Simulation summary

With DFT-r2SCAN, we obtain for TiHfN (#65) a cell volume per atom of 13.8 Å³/atom.